HfTi4N5 (R-3m) (+2% biaxial strain in the (0001) plane, other dimensions held) was studied in DFT-PBEsol, where its avg. NN distance r_NN equals 2.155 Å, its minimum distance from Ti to its nearest neighbors equals 2.139 Å and its longest Ti bond length in the first coordination shell equals 2.174 Å.
Within PBE+D3(BJ), wurtzite cadmium telluride (P63mc) (uniaxial ε_[0001] = -1.5%, ε_⊥ = 0) is found to have an elastic strain energy of 1.620 meV per atom and a longitudinal stress in uniaxial tension (+) or compression (−) of -1.045 GPa.
Within DFT-PBEsol, the molybdenum vanadium oxide MoV3O8 (C2/m) (-1.5% (001) biaxial strain) (remark: doubtful) is found to have an elastic strain energy of 3.508 meV per atom and a ⟨σ_∥⟩ (tension positive) of -3.100 GPa.
Within DFT-PBEsol, the scandium niobium silicide ScNbSi4 (F222) is found to have a formation energy from the elements of -0.57 eV atom⁻¹.
Within DFT-HSE06, NaLiSb2Se4 (Pmm2) (-1% uniaxial strain along [001]) is found to have a theoretical band gap of 0.46 eV.
the gallium aluminum nitride Ga5AlN6 (R3) was studied in PBE+D4, where its conduction-band effective mass equals 0.19 mₑ.
Hf2Au intermetallic (I4/mmm) was studied in MACE-MPA-0 (machine-learned potential), where its formation energy from the elements equals -0.43 eV atom⁻¹.
MgSnSeTe (R3m) was studied in PET-OMat-S (machine-learned potential), where its volume per atom equals 27.4 Å³ per atom.
Within Stillinger-Weber (force field), a sheet of Mo3SSe3Te2 (biaxially strained in plane by +0.5%) is found to have an elastic strain energy of 0.610 meV per atom and a mean in-plane stress (σ_xx + σ_yy)/2 (negative in compression) of 0.588 N/m.
Within DFT-PBE, TaW2 (Fmmm) (+2.4% biaxial strain in the (001) plane) is found to have an a of 3.293 Å, a cell length b of 4.683 Å, a lattice parameter c of 13.32 Å, a crystal density of 17.74 g/cm³, an avg. NN distance r_NN of 2.737 Å and a minimum distance from W to its nearest neighbors of 2.709 Å.
the cobalt palladium nickel germanide Co2Pd3Ni3Ge8 (Pm) (+1.6% equibiaxial strain in (100), other strain components zero) was studied in DFT-PBE, where its electronic density of states near the Fermi level (within about 0.4 eV) equals 0.403 states/eV per atom, its elastic strain energy equals 6.185 meV per atom and its ⟨σ_∥⟩ (tension positive) equals 4.108 GPa.
Within DFT (LDA), Ti2CN (P3m1) (under uniaxial strain of -2.4% in the [0001] direction) is found to have an electronic density of states near the Fermi level (within about 0.4 eV) of 0.299 states/eV per atom.
CsScSeTe (Fmmm) was studied in DFT-PBEsol, where its formation energy from the elements equals -1.39 eV atom⁻¹.
Ta3CN2 (Amm2) was studied in SevenNet-l3i5 (machine-learned potential), where its volume per atom equals 11.1 Å³ per atom.
CaAl2 intermetallic (I4/mmm) (lattice fixed to that of CaCd2) was studied in AM05 (remark: without LO-TO splitting), where its top zone-centre optical mode equals 220 cm-1.
Within MACE-MPA-0 (machine-learned potential), In4NAsSb2 (R3m) is found to have an elastic modulus C44 of 12.18 GPa.
the scandium lutetium oxide ScLuO3 (P3m1) (+2.4% equibiaxial strain in (0001), other strain components zero) was studied in DFT-PBEsol, where its avg. NN distance r_NN equals 2.165 Å, its minimum distance from O to its nearest neighbors equals 2.083 Å and its longest O bond length in the first coordination shell equals 2.850 Å.
Within DFT-PBE, Al2NP (P3m1) (-1% (11-20) biaxial strain) is found to have a strain perpendicular to the (11-20) plane of 0.712 %.
Within WC, the mercury cadmium sulfide HgCdS2 (P63mc) is found to have a volume per atom of 25.2 Å³ per atom.
Within PBEsol+SOC, RuCuAl intermetallic (P3m1) (at p = 9 GPa) is found to have an electronic density of states near the Fermi level (within about 0.2 eV) of 0.703 states/eV per atom and a mean Fermi velocity ⟨v_F⟩ of 2.988 10⁵ m/s.
Within PBE+D3(BJ), the lead indium telluride PbIn4Te7 (P-3m1) is found to have a volume per atom of 30.7 Å³ per atom.
KSrAu2Al2 intermetallic (Cm) was studied in DFT-PBE, where its electronic density of states near the Fermi level (within about 0.2 eV) equals 0.396 states/eV per atom.
VSiC2 (P3m1) (spins alternating (10-11) planes) was studied in DFT-PBE, where its volume per atom equals 11.1 Å³ per atom.
Within PET-OMAD-S (machine-learned potential), ZrSiC2 (P3m1) is found to have a volume per atom of 13.2 Å³ per atom.
Within DFT-PBEsol, hexagonal rubidium antimonide (under uniaxial strain of -3% in the [1-100] direction) is found to have an elastic strain energy of 2.289 meV per atom and a longitudinal stress in uniaxial tension (+) or compression (−) of -0.525 GPa.
Within DFT-PBE, the zinc manganese telluride ZnMn2Te4 (Fd-3m) is found to have a net magnetization of 1.12 Bohr magnetons per atom.
Li2ZnVF7 (Imma) was studied in PBE+U, where its net magnetization equals 0.18 Bohr magnetons per atom.
K2TaNbO6 (P4/mmm) (at 10 GPa) was studied in HSE06@PBE, where its theoretical band gap equals 3.57 eV. Experiment gives KTa0.5Nb0.5O3 (alloy) at ambient pressure a band gap of 3.6 eV.
Within DFT-PBE, the indium lithium oxide InLi7O4 (C2/m) is found to have a mean distance between the lithium site and the 2 closest atoms of 1.841 Å.
RbLaSn2O6 (P4/mmm) was studied in DFT-PBE (remark: without LO-TO splitting), where its top zone-centre optical mode equals 678 cm-1.
KNaH2Te2 (Pm) was studied in WC, where its hole effective mass m_h* harmonically averaged over directions equals 0.507 mₑ.
Cu3Au-type SnNi3 was studied in DFT-PBE, where its bulk modulus B_0 equals 164 GPa.